[PBEsol ΔSCF on r2SCAN+rVV10 geometries] clean m-ZrO₂(1̄11), surface Zr atom (bonded to 5 O, and to F of the adsorbate; 1.0 Å below the adsorbate-free surface's top heavy atom) beside the adsorbed product of the step WF5* → WF4* + F* (earlier: WF6 dissociates at its bond to F), surface coverage 0.75 nm⁻² (remark: its lab check passed, but had no case like this; its calibration, in a metal, may not carry over; the product may have lower forms; less sure for a transition metal in a compound): core-level Zr 3d5/2 binding energy (from the vacuum level of the adsorbate-free surface, calibrated to one measured line) = 186.87 eV